Computed values

Calculations on the reaction CHCHCHCHCC* → CCHCHCHCC* + H* on Mo/N-terminated β-Mo2N(001) with rev-vdW-DF2 (remark: this method missed its lab check) yield an activation barrier relative to the adsorbed reactant of 0.57 eV.
With RPBE//rev-vdW-DF2, we obtain for the bond-breaking step that turns adsorbed CHCNCH into adsorbed CHCNC plus hydrogen adatom on Al/Ir-terminated IrAl(110) an activation barrier relative to the adsorbed reactant of 1.42 eV.
Calculations on *CH$_3$C(O)CHO → *CH$_3$C(CH)O + *O over Cu(111) with rev-vdW-DF2 (remark: this method missed its lab check) yield an activation barrier relative to the adsorbed reactant of 1.45 eV and a transition-state energy relative to the gas-phase reactant of 0.32 eV.
With RPBE//rev-vdW-DF2, we obtain for MoO$_2$Br$_2$* dissociation to MoO$_2$Br* + Br* on NH/Mo(110) with 10.7 NH species/nm² (1.12 nm² cell) (remark: the layer rearranges into a higher form than its reference, and a lower one may exist; the barrier may be far too high, as the path may not begin at the reactant's lowest pose; the saddle has no imaginary mode on a rigid slab) an activation barrier relative to the adsorbed reactant of 1.44 eV.
Calculations on the reaction SiH3N(CH3)2* → SiH2N(CH3)2* + H* on Ni-terminated δ-Ni2Si(100) (axes b < a < c) precovered with 1.3 iPr-amd per nm² (1.57 nm² cell, iPr-amd: N,N'-diisopropylacetamidinate) with r2SCAN+rVV10//rev-vdW-DF2 (remark: the same calculation in rev-vdW-DF2 missed its lab check on clean surfaces' barriers; the surface itself rearranges; the layer rearranges into a higher form than its reference, and a lower one may exist) yield an activation barrier relative to the adsorbed reactant of 0.16 eV.
With r2SCAN+rVV10//rev-vdW-DF2, we obtain for the bond-breaking step that turns adsorbed CH$_3$Cl into adsorbed CH$_3$ plus chlorine adatom on Al/Sc-terminated Al$_3$Sc(111) (remark: the same calculation in rev-vdW-DF2 missed its lab check) an activation barrier relative to the adsorbed reactant of 0.51 eV and a transition-state energy relative to the gas-phase reactant of -0.12 eV.
With r2SCAN+rVV10//rev-vdW-DF2, we obtain for the dissociation of SiH$_3$OCH(CH$_2$N(CH$_3$)$_2$)(CH$_3$)* into SiH$_2$OCH(CH$_2$N(CH$_3$)$_2$)(CH$_3$)* and H* on Ni/Si-terminated NiSi(111) (remark: the same calculation in rev-vdW-DF2 missed its lab check; the saddle has no imaginary mode on a rigid slab; it probably has a faster way to split; DFT didn't follow the whole path) an activation barrier relative to the adsorbed reactant of 0.96 eV and a transition-state energy relative to the gas-phase reactant of -0.34 eV.
Calculations on Ti(NH$_3$)Cl$_2$(a) → TiCl$_2$(a) + NH$_3$(a), TiN(100), N/Ti termination with RPBE//rev-vdW-DF2 yield an activation barrier relative to the adsorbed reactant of 0.41 eV.
With RPBE//rev-vdW-DF2, we obtain for *BBB → *B2 + *B over Ru(10$\bar{1}$5) an activation barrier relative to the adsorbed reactant of 0.78 eV.
Calculations on the CH$_3$NC(CH$_3$)N* ⟶ CH$_3$CNCH$_3$* + N* dissociation on the mixed Ru/Si-terminated (110) facet of RuSi (CsCl type) with RPBE//rev-vdW-DF2 yield an activation barrier relative to the adsorbed reactant of 0.55 eV.
With r2SCAN+rVV10//rev-vdW-DF2, we obtain for *N(CH$_3$)$_2$ → *CH$_3$NCH$_2$ + *H over Rh(111) (remark: the same calculation in rev-vdW-DF2 missed its lab check; the slab's lower magnetic state isn't used) an activation barrier relative to the adsorbed reactant of 0.46 eV.
With RPBE//rev-vdW-DF2, we obtain for the cleavage of surface-bound acetylacetonate into adsorbed CH$_3$C(O)CHC(CH$_2$)O and one hydrogen adatom on the (111) face of Ni (acac: acetylacetonate) an activation barrier relative to the adsorbed reactant of 0.65 eV.
Calculations on CH$_2$CN(a) → CH$_2$(a) + CN(a), CoAl(110), Al/Co termination with rev-vdW-DF2 (remark: this method missed its lab check) yield an activation barrier relative to the adsorbed reactant of 1.08 eV.
Calculations on the reaction WCl2* → WCl* + Cl* on Si-terminated tetragonal WSi2(112) with optB88-vdW//rev-vdW-DF2 (remark: the same calculation in rev-vdW-DF2 missed its lab check) yield an activation barrier relative to the adsorbed reactant of 0.01 eV.
With RPBE//rev-vdW-DF2, we obtain for the reaction AlH3(N(CH3)3)* → AlH2(N(CH3)3)* + H* on Al/Ni-terminated NiAl(110) precovered with 4.3 CO per nm² (0.94 nm² cell) an activation barrier relative to the adsorbed reactant of 0.12 eV, a transition-state energy relative to the gas-phase reactant of -0.71 eV and a transition-state energy relative to that on the clean surface, both referenced to the gas phase of 0.24 eV.
Calculations on the reaction Ta(N(CH3)2)(NH)* → Ta(N(CH3)2)N* + H* on N-terminated ε-TaN(10-11) with optB88-vdW//rev-vdW-DF2 (remark: the same calculation in rev-vdW-DF2 missed its lab check) yield an activation barrier relative to the adsorbed reactant of 0.80 eV.